First-principles data

Rh₄SiB (space group C2/c) was studied in r²SCAN, where its unscreened plasma energy of free electrons equals 4.14 eV, its least unscreened plasma energy over polarisations equals 3.88 eV, its lowest plasmon equals 20.33 eV, its plasmonic quality −ε1/ε2 at 633 nm equals 0.42, its sunlight absorbed by an opaque piece equals 36 % and its daylight through a 10 nm film equals 27 %.